{"formula": "La2Pd2Ge", "sg": "Immm", "xc": "HSE06 hybrid DFT", "remark": "doubtful: it includes the strain energy of another functional's geometry", "E_form [eV/atom]": -1.01}
{"formula": "OsBi2 intermetallic", "sg": "Pnnm", "xc": "SevenNet-l3i5 (machine-learned potential)", "G_VRH [GPa]": 24.25, "Young's modulus (Voigt–Reuss–Hill average) [GPa]": 67.34, "VRH Poisson's ratio": 0.389, "polycrystalline P-wave velocity [km s⁻¹]": 3.108, "polycrystalline shear wave velocity [km s⁻¹]": 1.326, "Debye temperature from elastic constants [K]": 153.8}
{"formula": "Ta5NbC2N4", "sg": "Amm2", "xc": "r2SCAN+SOC", "computed energy gap [eV]": 0.00}
{"formula": "AgCuZnPbSe4", "sg": "I-4", "xc": "DFT-LDA", "remark": "doubtful: it includes the strain energy of another functional's geometry", "E_form [eV/atom]": -0.24}